DFT results

r²SCAN predicts that GeRh5Ta2 [#123] has a modulus of rigidity (G) of 80 GPa and an E of 217 GPa.
r²SCAN gives barium orthosilicate [#62] a modulus of rigidity (G) of 25 GPa and an E of 67 GPa.
GGA-PBEsol predicts that TaGe2 [P6222] has a modulus of rigidity (G) of 116 GPa and an E of 283 GPa.
r2SCAN+rVV10 gives sodium magnesium fluoride [#62] a modulus of rigidity (G) of 48 GPa and an E of 120 GPa. As measured, NaMgF3 (Pnma) has a shear modulus of 46.7 GPa (orthorhombic perovskite, single crystal, 298 K, isotropic average).
r2SCAN+rVV10 predicts that CoPb15Te24 [#1] has a modulus of rigidity (G) of 12 GPa and an E of 31 GPa.
r²SCAN predicts that BaCaGe [#62] has a modulus of rigidity (G) of 20 GPa and an E of 49 GPa.
r2SCAN+rVV10 gives Cs8Cu16MoSe32V7 [#1] a modulus of rigidity (G) of 10 GPa and an E of 27 GPa.
r2SCAN+rVV10 predicts that In4LiZr3 [#123] has a modulus of rigidity (G) of 51 GPa and an E of 127 GPa.
r²SCAN gives Ag2BeSnTe4 [#82] a modulus of rigidity (G) of 18 GPa and an E of 47 GPa.
GGA-PBEsol gives ordered Sc1.5Al0.5N [#194] a modulus of rigidity (G) of 96 GPa and an E of 232 GPa.
r2SCAN+rVV10 gives BeGe2N4Zn [#82] a modulus of rigidity (G) of 124 GPa and an E of 309 GPa.
r2SCAN+rVV10 gives BaIn2P2 [#11] a modulus of rigidity (G) of 30 GPa and an E of 73 GPa.
r²SCAN gives Ba2SrSeO6 [Fm-3m] a modulus of rigidity (G) of 60 GPa and an E of 154 GPa.
r2SCAN+rVV10 gives InTi2W [#123] a modulus of rigidity (G) of 73 GPa and an E of 190 GPa.
r²SCAN predicts that Au7CaRa12 [#148] has a modulus of rigidity (G) of 7 GPa and an E of 19 GPa.
r²SCAN gives Ag3LiPd2 [#65] a modulus of rigidity (G) of 35 GPa and an E of 95 GPa.